Calculated properties

According to r2SCAN, Ir2Pt2Rh3 in C2/m has a formation energy of 0.0 eV/atom.